Simulation summary

r2SCAN+rVV10 run on hexagonal C (0001)/tetragonal PrSF (001) (remark: this method failed a lab check: work of separation) finished: interfacial work of separation = 0.299 J/m2
r2SCAN+rVV10 run on monoclinic Co₂Al₉ (001)/fcc Al (100) finished: interfacial work of separation = 3.05 J/m2, minimum distance across the interface d_min = 2.44 Å, work function difference (film minus the substrate) = 0.0511 eV
r2SCAN+rVV10 run on L12 CuAu₃ (111)/fcc Au (100), lattice match 4 finished: interfacial work of separation = 2.41 J/m2, minimum distance across the interface d_min = 2.54 Å, work function difference (film minus the substrate) = -0.0154 eV
r2SCAN+rVV10 run on tetragonal Pd₄Se (001)/D03 LaMg₃ (100) finished: interfacial work of separation = 3.91 J/m2, minimum distance across the interface d_min = 2.55 Å, work function difference (film minus the substrate) = 1.60 eV
r2SCAN+rVV10 run on cubic LaMg₂ (100)/tetragonal TiAlN₂ (001) [rock salt (100)] finished: interfacial work of separation = 1.44 J/m2, minimum distance across the interface d_min = 2.53 Å, work function difference (film minus the substrate) = 1.31 eV
r2SCAN+rVV10 run on tetragonal Sr₂Nb₅O₉ (001)/tetragonal TaO₂ (100) finished: interfacial work of separation = 1.10 J/m2, minimum distance across the interface d_min = 2.40 Å, work function difference (film minus the substrate) = -3.02 eV
r2SCAN+rVV10 run on rhombohedral Sr₃P₂O₈ (011̄2)/cubic GeTe (110) finished: interfacial work of separation = 0.385 J/m2, minimum distance across the interface d_min = 2.01 Å, interface dipole = -1.50 eV
r2SCAN+rVV10 run on hexagonal Hf (0001)/trigonal La₂O₃ (0001) (remark: this method failed a lab check: work of separation) finished: interfacial work of separation = 1.82 J/m2
r2SCAN+rVV10 run on CsCl-type TbZn (110)/hexagonal PtSn (101̄1), lattice match 2 finished: interfacial work of separation = 3.14 J/m2, minimum distance across the interface d_min = 2.46 Å, work function difference (film minus the substrate) = -1.17 eV
r2SCAN+rVV10 run on Fm-3m Pt(100) on Cm AlGa3N4(010) [wurtzite (11-20)] (remark: this method failed a lab check: work of separation) finished: interfacial work of separation = 2.68 J/m2
r2SCAN+rVV10 run on bcc Ta (111)/fcc Th (111) finished: interfacial work of separation = 3.25 J/m2, minimum distance across the interface d_min = 2.77 Å, work function difference (film minus the substrate) = 0.415 eV
r2SCAN+rVV10 run on P63/mmc Ho(10-10) on C2/c Y2SiO5(20-1) (remark: this method failed a lab check: work of separation) finished: interfacial work of separation = 1.52 J/m2
r2SCAN+rVV10 run on trigonal NiTe₂ (0001)/trigonal HfS₂ (0001) (remark: this method failed a lab check: work of separation) finished: interfacial work of separation = 0.306 J/m2
r2SCAN+rVV10 run on rhombohedral Ni₃S₂ (011̄2)/β-ZrMo₂O₈ (001) (remark: this method failed a lab check: work of separation) finished: interfacial work of separation = 1.03 J/m2
r2SCAN+rVV10 run on Pnma Sr2Sn(001) on Pnma Sr2Si(001) finished: interfacial work of separation = 1.41 J/m2, minimum distance across the interface d_min = 3.20 Å, interface dipole = 0.300 eV
r2SCAN+rVV10 run on Pmmn Cu3Sn(100) on Fm-3m Rh(111) finished: interfacial work of separation = 3.96 J/m2, minimum distance across the interface d_min = 2.64 Å, work function difference (film minus the substrate) = -0.499 eV
r2SCAN+rVV10 run on orthorhombic Cu₂SnTe₃ (101)/tetragonal BaO₂ (001) (remark: this method failed a lab check: work of separation) finished: interfacial work of separation = 0.590 J/m2
r2SCAN+rVV10 run on rutile IrO₂ (110)/rutile RuO₂ (110) finished: interfacial work of separation = 3.81 J/m2, minimum distance across the interface d_min = 1.93 Å, work function difference (film minus the substrate) = 0.545 eV
r2SCAN+rVV10 run on P4/mbm Ta3B2(111) on Pnma BeAl2O4(100) (remark: this method failed a lab check: work of separation) finished: interfacial work of separation = 3.00 J/m2
r2SCAN+rVV10 run on fluorite CaF₂ (110)/orthorhombic Bi₂GeO₅ (100) finished: interfacial work of separation = 0.620 J/m2, minimum distance across the interface d_min = 2.35 Å, interface dipole = -1.88 eV
r2SCAN+rVV10 run on Im-3m Li(100) on P42/nmc ZrO2(001), fit 4 (remark: this method failed a lab check: work of separation) finished: interfacial work of separation = 1.23 J/m2
r2SCAN+rVV10 run on orthorhombic Sc₂Se₃ (001)/tetragonal CuInS₂ (110) finished: interfacial work of separation = 1.16 J/m2, minimum distance across the interface d_min = 2.56 Å, interface dipole = -0.264 eV
r2SCAN+rVV10 run on P4132 Ta3Al2C(100) on P63/mmc Ti3Al(0001) finished: interfacial work of separation = 4.40 J/m2, minimum distance across the interface d_min = 2.04 Å, work function difference (film minus the substrate) = -0.110 eV
r2SCAN+rVV10 run on tetragonal PbTiO₃ (100)/rhombohedral SnSb₂Te₄ (0001) finished: interfacial work of separation = 0.395 J/m2, minimum distance across the interface d_min = 3.20 Å, interface dipole = 0.438 eV
r2SCAN+rVV10 run on two-layer NbF₄ finished: work of adhesion = 0.428 J/m2, spacing between the closest atomic planes of the two layers = 0.134 Å
r2SCAN+rVV10 run on hexagonal MoSe₂ (0001)/rhombohedral TlBiS₂ (011̄2) finished: interfacial work of separation = 0.238 J/m2, minimum distance across the interface d_min = 3.26 Å, interface dipole = 0.0300 eV
r2SCAN+rVV10 run on cubic Nb₃Sn (111)/fcc Co (111) finished: interfacial work of separation = 3.60 J/m2, minimum distance across the interface d_min = 2.38 Å, work function difference (film minus the substrate) = -1.46 eV
r2SCAN+rVV10 run on Cmcm Pd3S(001) on P42/mnm CrO2(100) finished: interfacial work of separation = 1.43 J/m2, minimum distance across the interface d_min = 2.02 Å, work function difference (film minus the substrate) = -1.74 eV
r2SCAN+rVV10 run on body-centered tetragonal In (101)/monoclinic CuAl (001) finished: interfacial work of separation = 2.09 J/m2, minimum distance across the interface d_min = 2.58 Å, work function difference (film minus the substrate) = -0.492 eV
r2SCAN+rVV10 run on fcc Ni (100)/cubic TiC (100) finished: interfacial work of separation = 3.50 J/m2, minimum distance across the interface d_min = 1.99 Å, work function difference (film minus the substrate) = 0.541 eV
r2SCAN+rVV10 run on P63/mmc K3Sb(0001) on P-3m1 SrMg2As2(0001) finished: interfacial work of separation = 0.480 J/m2, minimum distance across the interface d_min = 2.82 Å, interface dipole = -1.70 eV
r2SCAN+rVV10 run on hexagonal CrSb (0001)/hexagonal Mn₅Ge₃ (0001) finished: interfacial work of separation = 2.66 J/m2, minimum distance across the interface d_min = 2.62 Å, work function difference (film minus the substrate) = -0.997 eV